DFT results

* NiBi₂S₅ (P2₁, #4): r2SCAN+rVV10 density 5.78 g/cm³, energy above competing phases 90 meV/atom, cohesive energy 3.54 eV/atom, states at Fermi level 0.07 per eV per atom
* Al₂CoMn (I4/mmm, #139): r2SCAN meta-GGA bulk modulus 140 GPa
* BiSi2O4 (C2): r2SCAN+rVV10 (remark: the magnetic order is undecided) net moment 0.04 μB per atom
* KHgSn (C2/m), (110) surface: r2SCAN+rVV10 work function 3.14 eV
* MgCuGe₃N₅ (P2₁, #4): r2SCAN meta-GGA density 5.43 g/cm³, energy above competing phases 97 meV/atom, cohesive energy 4.39 eV/atom
* NbK₄B₃N₆ (Im3̄m, #229), (310) face: r2SCAN meta-GGA (remark: perhaps lowered by a distortion) surface energy 0.34 J/m²
* Tl3In2O5(OH)5 (Pm): r2SCAN+rVV10 energy of formation -1.21 eV per atom
* BiCdLi (F4̄3m, #216): r2SCAN+D4 bulk modulus 39 GPa
* SnSr₃OSe₄ (Pca2₁, #29): r2SCAN meta-GGA density 4.81 g/cm³, energy above competing phases 59 meV/atom, cohesive energy 4.31 eV/atom
* CoCeB₄ (Cmmm, #65), (131) face: r2SCAN meta-GGA work function 3.47 eV
* Ti₂Si₂O₇ (Fdd2, #43): r2SCAN+U density 3.63 g/cm³, energy above competing phases 44 meV/atom
* YMnC (P42/nnm): r2SCAN meta-GGA largest atomic moment 2.89 μB, magnetisation 0.00 T, size of the spin polarisation at Fermi level 0.00 %, lead of parallel spins over the best other order -111 meV per magnetic atom